First-principles data

ordered In$_{0.6}$Al$_{0.4}$P$_{0.8}$As$_{0.2}$ in C2, #5, (100) slab, 9.1 Å thick film / PBEsol / VBM depth below vacuum: 4.65 eV
NaBiZr$_{2}$O$_{6}$ in R3, #146, $\mathrm{Pb_{Bi}}$, site fraction 1/4 / PBEsol / M$_{tot}$ per cell: 1 μB / maximum local spin moment: 0.166 μB
Bi3Te4 in R-3m, sheet, 2 layers / r2SCAN+D4+SOC (remark: doubtful) / density of states N(E) averaged over approximately E$_{F}$ ± 0.2 eV: 0.367 states/eV per atom
TiIrAl$_{2}$ in I$\bar{4}$m2, #119, (100) slab, 9.7 Å thick film / MS-B86bl (remark: doubtful: it includes the strain energy of another functional's geometry) / γ$_{surf}$: 1.92 J m⁻²
ScFe4Si2 in P42/mnm, neutral Fe vacancy, 28-atom cell / PBEsol / average displacement of first-nearest-neighbor atoms away from the defect site: -0.049 Å / largest atomic shift in the host crystal: 0.152 Å
SrAgCrTe$_{3}$ in P2$_{1}$/m, #11, (010) slab, 8.4 Å thick film / HSE06 / VBM depth below vacuum: 5.01 eV
SiC (silicon carbide) in P3m1, #156 / r2SCAN50 / computed largest E$_{g}$ near the Fermi energy: 5.126 eV / computed E$_{gap}$ (HOMO-LUMO): 5.126 eV; vs expt.: SiC (2H, P63mc): band gap 3.2 eV
CrAl in Pnma / r²SCAN / net magnetic moment μ: 0.00 μB/atom
Ta$_{2}$Rh$_{2}$In, (001)-oriented slab, around 8 Å in thickness, indices relative to the ordered structure's axes, outermost Ta exchanged for V / PBEsol / average nearest-neighbor distance: 2.607 Å / z$_{max}$ − z$_{min}$ of the atomic positions: 6.116 Å / minimum distance d$_{min}$ from a substitution site to any atom in the rest of the slab: 2.538 Å
LiSb$_{3}$O$_{4}$Cl$_{2}$ in Amm2, #38, (110) slab, 7.5 Å thick film / r²SCAN / computed band gap: 3.22 eV
WIr2Ga in P4/mmm, (110) surface, 4.0 Å film / HSE06 (remark: doubtful: it includes the strain energy of another functional's geometry) / γ$_{surf}$: 2.80 J m⁻²
Ba$_{2}$Bi in I4/mmm, #139, (100) slab, 5.2 Å thick film / PBEsol / density of states N(E) averaged over approximately E$_{F}$ ± 0.2 eV: 1.621 states/eV per atom